Simulation summary

V4Ru5In (#123)
functional: DFT (r2SCAN)
plasma frequency: 3.24 eV
rms Fermi velocity: 2.57 ×10⁵ m/s
resistivity times mean free path: 14.0 ×10⁻¹⁶ Ω m²
lowest plasma frequency: 1.41 eV
highest plasma frequency: 3.84 eV
resistivity times mean free path along best axis: 10.2 ×10⁻¹⁶ Ω m²

VNiZn2 (#99)
functional: DFT (r2SCAN)
plasma frequency: 3.61 eV
rms Fermi velocity: 4.17 ×10⁵ m/s
resistivity times mean free path: 18.2 ×10⁻¹⁶ Ω m²
lowest plasma frequency: 3.41 eV
highest plasma frequency: 3.70 eV
resistivity times mean free path along best axis: 16.0 ×10⁻¹⁶ Ω m²

PdAs (#62)
functional: DFT (r2SCAN)
plasma frequency: 5.73 eV
rms Fermi velocity: 6.96 ×10⁵ m/s
resistivity times mean free path: 11.1 ×10⁻¹⁶ Ω m²
lowest plasma frequency: 5.50 eV
highest plasma frequency: 6.10 eV
resistivity times mean free path along best axis: 9.63 ×10⁻¹⁶ Ω m²

PdAu2 (I4/mmm)
functional: DFT (r2SCAN)
plasma frequency: 6.99 eV
rms Fermi velocity: 9.08 ×10⁵ m/s
resistivity times mean free path: 9.94 ×10⁻¹⁶ Ω m²
lowest plasma frequency: 6.96 eV
highest plasma frequency: 7.07 eV
resistivity times mean free path along best axis: 9.43 ×10⁻¹⁶ Ω m²

Cu7Ag (#12)
functional: DFT (r2SCAN)
plasma frequency: 8.52 eV
rms Fermi velocity: 10.9 ×10⁵ m/s
resistivity times mean free path: 7.56 ×10⁻¹⁶ Ω m²
lowest plasma frequency: 8.48 eV
highest plasma frequency: 8.54 eV
resistivity times mean free path along best axis: 7.35 ×10⁻¹⁶ Ω m²

Pd3Au3Ga2 (#189)
functional: DFT (r2SCAN)
plasma frequency: 6.02 eV
rms Fermi velocity: 6.79 ×10⁵ m/s
resistivity times mean free path: 10.9 ×10⁻¹⁶ Ω m²
lowest plasma frequency: 5.25 eV
highest plasma frequency: 6.38 eV
resistivity times mean free path along best axis: 10.8 ×10⁻¹⁶ Ω m²

UTcC2 (Pnma)
functional: DFT (r2SCAN)
plasma frequency: 1.81 eV
rms Fermi velocity: 1.81 ×10⁵ m/s
resistivity times mean free path: 30.9 ×10⁻¹⁶ Ω m²
lowest plasma frequency: 1.76 eV
highest plasma frequency: 1.83 eV
resistivity times mean free path along best axis: 30.1 ×10⁻¹⁶ Ω m²

Sc5Ir3 (C2/m)
functional: DFT (r2SCAN)
plasma frequency: 1.82 eV
rms Fermi velocity: 1.93 ×10⁵ m/s
resistivity times mean free path: 31.8 ×10⁻¹⁶ Ω m²
lowest plasma frequency: 1.52 eV
highest plasma frequency: 2.25 eV
resistivity times mean free path along best axis: 23.1 ×10⁻¹⁶ Ω m²

V12GaAs3 (Pmmm)
functional: DFT (r2SCAN)
plasma frequency: 2.68 eV
rms Fermi velocity: 1.88 ×10⁵ m/s
resistivity times mean free path: 14.7 ×10⁻¹⁶ Ω m²
lowest plasma frequency: 2.56 eV
highest plasma frequency: 2.86 eV
resistivity times mean free path along best axis: 13.9 ×10⁻¹⁶ Ω m²

Ru2Ir (#8)
functional: DFT (r2SCAN)
plasma frequency: 7.59 eV
rms Fermi velocity: 6.22 ×10⁵ m/s
resistivity times mean free path: 5.62 ×10⁻¹⁶ Ω m²
lowest plasma frequency: 6.94 eV
highest plasma frequency: 8.04 eV
resistivity times mean free path along best axis: 5.05 ×10⁻¹⁶ Ω m²

BaRuIn2Ga (#123)
functional: DFT (r2SCAN)
plasma frequency: 2.76 eV
rms Fermi velocity: 3.25 ×10⁵ m/s
resistivity times mean free path: 23.4 ×10⁻¹⁶ Ω m²
lowest plasma frequency: 2.50 eV
highest plasma frequency: 3.21 eV
resistivity times mean free path along best axis: 18.3 ×10⁻¹⁶ Ω m²

FeRh5Pt2 (#139)
functional: DFT (r2SCAN)
plasma frequency: 4.28 eV
rms Fermi velocity: 3.00 ×10⁵ m/s
resistivity times mean free path: 8.98 ×10⁻¹⁶ Ω m²
lowest plasma frequency: 3.10 eV
highest plasma frequency: 4.76 eV
resistivity times mean free path along best axis: 7.56 ×10⁻¹⁶ Ω m²